First-principles data

crystal	system	functional	remark	W 4f7/2 core-electron binding energy (CEBE) from E_F on a scale anchored to one measured line [eV]	W 4f7/2 binding energy shift relative to the substrate peak [eV]	initial-state contribution to the W 4f7/2 core-level shift relative to the substrate peak [eV]	W 4f7/2 final-state shift vs. the substrate line [eV]
bare W(110)	surface W atom (bonded to 10 W, and to Mo of the adsorbate; level with the adsorbate-free surface's top heavy atom; one of 2 alike) beside the adsorbed product of the step MoCl3* → MoCl2* + Cl* (earlier: MoCl5 dissociates at its bond to Cl, then the fragment gives Cl to the face), coverage 0.88 per nm²	r2SCAN ΔSCF on r2SCAN+rVV10 geometries	its lab check passed, but had no case like this; one Cl had left the Mo atom beforehand, which the equation doesn't show; the product may have lower forms	31.01	-0.38	-0.36	-0.02